Computed values

dielectric-dependent range-separated hybrid r²SCAN predicts that O₂_Se substitutional complex in monolayer 1T-ZrSe₂ without substrate (remark: the same atoms are lower as another defect; such values missed their lab check) has a transition level ε(0/-2) measured from the VBM of 0.95 eV, a transition level ε(0/-2) measured down from the CBM of 0.87 eV and an ε(0/-2) − E_vac of -5.55 eV.

ωB97M-V//ωB97X-D3(BJ) predicts that gaseous InCl(NMe3) (name: chloro(trimethylamine)indium) has an In 5p weight in the excess-electron MO of the relaxed anion of 94 % and an rms radius of the added electron's orbital at the anion equilibrium geometry of 2.9 Å.

DFT (PBEsol) predicts that an O interstitial defect (Oᵢ) in alpha-Ta (in the most stable geometry along its diffusion pathway) (remark: this method missed its lab check) has a relaxation volume of 6.6 Å^3.

r²SCAN-D4//ωB97X-D3(BJ) predicts that the gas-phase dissociative electron attachment e⁻ + ZrCpF2 → ZrCpF⁻ + F (remark: not checked against measurements; a ground state's spin is unsure) has a thermochemical threshold at 0 K of 5.99 eV.

transition-state theory on HSE06-D3(BJ)//r²SCAN+rVV10 gives the reaction C6H11O* + H2O → C6H12O + OH* at a full inhibitor layer of 3-hexyne (bound by hexyne + H* → C6H11*; 3.0 per nm²) on hydroxylated monoclinic ZrO2(-111), with 4.5 bridging OH per nm² (1.33 nm² cell, gas at 10 Pa) (remark: r2SCAN+rVV10 missed its lab check on layers' densities and losses) an E_A (Arrhenius) for volatile product desorption at 250 °C of 0.88 eV and a decadic logarithm of the rate constant for release of the gaseous product from the surface in s⁻¹ at 250 °C of 9.9.

DFT (r2SCAN) gives oxygen interstitial (O_i) in amorphous In-Ga oxide with In:Ga = 1:5 (E_F = E_c, μ = ½E(O₂), O_a–O_b peroxo species when q = 0, r(O_a–Ga) = 1.99, 2.07 Å, r(O_b–Ga) = 1.88, 2.34 Å) (remark: a learned potential made the glass; not checked against measurements, and a related check on crystals missed; a single hole may be bound too weakly; one site in one model; a lower form of another sort isn't counted) an E_f (q = -1) of -0.74 eV.

LAK on r²SCAN geometries predicts that an O atom (bonded to 4 In; 3.29 Å from the defect) at an O vacancy holding one H (charge +1; as H on metal; the missing O was bonded to 3 In; nearest metals In at 2.1 Å, In at 2.3 Å, In at 3.1 Å, In at 3.7 Å and In at 3.9 Å) in amorphous In₂O₃ (remark: such values missed their lab check; a learned potential made the glass; includes a lasting rearrangement of the glass) has a C_Q (e²qQ/h) of ¹⁷O of -2.26 MHz.

harmonic transition-state theory on rev-vdW-DF2 predicts that the reaction Cu(hfac)(vtms)* → Cu(hfac)* + vtms* on Al-terminated θ-CuAl2(001) precovered with 15.9 Al per nm² (1.83 nm² cell, hfac: hexafluoroacetylacetonate, vtms: vinyltrimethylsilane, SiC5H12) (remark: this method missed its lab check on clean surfaces' barriers; the surface itself rearranges; a bond is so stretched that an adsorbate may be little more than its pieces; an adsorbed state may be short-lived; it may split as it lands; only an estimate, as no saddle converged; may be too fast, as any rise to the separated fragments isn't counted; further bonds break past the saddle) has a log₁₀ of the forward rate constant k_f (s⁻¹) at 200 °C of 9.6, a log₁₀ of the forward rate constant k_f (s⁻¹) at 300 °C of 10.2 and a log₁₀ of the forward rate constant k_f (s⁻¹) at 400 °C of 10.6.

DFT (r2SCAN) gives an extra K atom in hydrogenated amorphous silicon carbonitride (SiCN:H) with 39% H (Fermi level at mid-gap) (remark: not checked against measurements; the glass is a bond-switching model) a q of the most stable charge state of 1 e.

RPBE-D3//r²SCAN+rVV10 predicts that NEt3 adsorbed on amorphous HfO2 with 6.7 OH per nm² (0.84 intact molecules per nm²) (remark: not checked against measurements; one small patch, and a learned potential made the glass) has an E_ads (negative for stable adsorption) of -1.03 eV.

DFT (r2SCAN) gives Ru-site Mg at the [11̄0] symmetric tilt Σ3 (112) grain boundary in CsCl-type RuAl (solute coverage of one atom per 0.87 nm²) (remark: not checked against measurements; the host has moments that may be an artifact) a lowest segregation energy, referenced to a substitutional site in bulk RuAl (negative values favour segregation) of -0.42 eV.

detailed balance with unit sticking on RPBE//rev-vdW-DF2 gives adsorbed MoO₃ on Mo(321) (remark: the same calculation in rev-vdW-DF2 missed its lab check on binding energies) a log10 of the thermal desorption rate constant k_des in s⁻¹ at 200 °C of -43.8, a log10 of the thermal desorption rate constant k_des in s⁻¹ at 300 °C of -33.0 and a log10 of the thermal desorption rate constant k_des in s⁻¹ at 400 °C of -25.5.

rev-vdW-DF2 on r²SCAN+rVV10 geometries predicts that one manganese atom on an unsupported, defect-free monolayer of GaS (remark: not checked against measurements; a trap on the path costs more to leave; assumes that the spin changes freely) has an energy barrier for passing through the monolayer from the landing site of 0.17 eV.

DFT (r2SCAN) gives a complex of an O interstitial defect and a C-on-Si antisite defect (Oᵢ–C_Si) in 4H-SiC (No. 186) (4H polytype, charge 0, C1 symmetry, local vibrational mode: the 5th highest of 6, in a phonon gap) a fraction of the mode's kinetic energy on one C atom 1.69 Å from the defect C atom of 0.20, a fraction of the mode's kinetic energy on one C atom 1.70 Å from the defect C atom of 0.16, a fraction of the mode's kinetic energy localized on the defect's C atom of 0.16, a fraction of the mode's kinetic energy on one C atom 1.64 Å from the defect C atom of 0.06, a fractional contribution to the mode kinetic energy from a Si neighbour 1.61 Å away from the O of the defect of 0.04 and a fraction of the mode's kinetic energy localized on the defect's O atom of 0.03.

r²SCAN+SOC predicts that L12 ScPd3 (Pm-3m) (remark: not checked against measurements) has a ρλ at constant λ of 12.1 ×10⁻¹⁶ Ω m².

one-shot HSE06 on r²SCAN+rVV10 orbitals and geometries gives a free-standing (010) film of 2 cation layers cut from antipolar orthorhombic (Pbca) Hf0.5Zr0.5O2 (indexed on a 10.0 × 5.2 × 5.1 Å cell, Hf and Zr in alternate planes, bare) (remark: not checked against measurements) a parent-crystal ΔE vs. bulk monoclinic (P21/c) of 54.8 meV per cation.

transition-state theory on r²SCAN+rVV10 predicts that the reaction Cl* + H* → HCl(g) (recombinative desorption) at the two atoms of one dimer (Ge-Cl and Ge-H) on otherwise H-covered Si(001)-2×1, with its top three layers of Ge (A = 2.36 nm² per surface cell) (remark: this method missed its lab check on barriers; the products lie above the transition state) has a log₁₀ of the first-order rate constant for barrier crossing at 400 °C, in s⁻¹ of 0.0, a log₁₀ of the first-order rate constant for barrier crossing at 600 °C, in s⁻¹ of 3.0, a log₁₀ of the first-order rate constant for barrier crossing at 800 °C, in s⁻¹ of 4.9 and a log₁₀ of the first-order rate constant for barrier crossing at 1000 °C, in s⁻¹ of 6.2.

RPBE//rev-vdW-DF2 gives the reaction 15/4 [AlH(CH3)2]2(g) + TiI4(g) → Al3Ti(s) + 4 Al(CH3)2I(g) + 1/2 AlH2(CH3)(g) + 13/2 CH4(g) (remark: this method missed its lab check, putting depositions too far uphill) a ΔE_elec of reaction of -3.54 eV, a ΔG at 200 °C with each gas at 1 bar of -6.99 eV, a ΔG at 300 °C with each gas at 1 bar of -7.76 eV and a ΔG at 400 °C with each gas at 1 bar of -8.50 eV.

hybrid DFT (HSE06) predicts that a substitutional F impurity (FC) in C (No. 227) (charge -1, spin 1, about C3v symmetry, nucleus: F with 1 C at 1.33 Å, part of the defect, 2.02 Å from the atom with the most spin) (remark: in a test radical the isotropic part was over 25% off the all-electron value) has an isotropic ¹⁹F hyperfine coupling constant of -80.4 MHz and an axial component b of the fluorine-19 hyperfine interaction (A∥ = a_iso + 2b) of -49.1 MHz.

r²SCAN+rVV10 predicts that the etch step HF(g) → F (on 1 Ir) + H (on 1 Ir) (HF breaking its H-F bond) on bare Ir(111) (1.02 nm² cell) (remark: not checked against measurements) has an E(TS) − E(adsorbed state) of 0.53 eV, a relative energy of the transition state, with the separated reactants as zero of 0.30 eV, a reverse reaction barrier of 0.61 eV and a maximum energy climb along the reaction path, from any state to a later one of 0.53 eV.

HSE06 on r²SCAN geometries predicts that an In atom (bonded to 5 O; 3.98 Å from the defect) at an O vacancy holding two H (charge 0; as two H on metals; the missing O was bonded to 4 In; nearest metals In at 2.1 Å, In at 2.2 Å, In at 2.6 Å, In at 2.6 Å and In at 3.5 Å) in a-In-Ga-O (cation ratio In:Ga = 2:1) (remark: such values missed their lab check, which had only other elements; a learned potential made the glass) has an indium-115 quadrupolar coupling C_Q of 291 MHz.

RPBE//rev-vdW-DF2 gives Hf(NH)I₄ adsorbed on the Hf/N-terminated HfN(100) surface (remark: the same calculation in rev-vdW-DF2 missed its lab check; the program warned about an electronic state) a formation energy referenced to solid Hf and gas-phase HI, NH₃ and H₂ of -8.57 eV.

PBE0-D3(BJ)//ωB97X-D3(BJ) gives the product complex of the gas-phase protolysis Nb((CH3)3CN)(N(CH3)2)3 + HCl → Nb((CH3)3CN)(N(CH3)2)2Cl + HN(CH3)2 (spin-zero state) (remark: not checked against measurements) a relative enthalpy at 298 K (vs. separated reactants) of -154.1 kJ mol⁻¹.

HSE06 on r²SCAN geometries gives an O atom (bonded to 3 Ga; 3.40 Å from the defect) at an O vacancy (charge +2; the missing O was bonded to 4 Ga; nearest metals Ga at 2.1 Å, Ga at 2.2 Å, Ga at 2.3 Å, Ga at 2.4 Å and Ga at 3.3 Å) in amorphous Ga₂O₃ (remark: such values missed their lab check; a learned potential made the glass) a C_Q (e²qQ/h) of ¹⁷O of 3.44 MHz.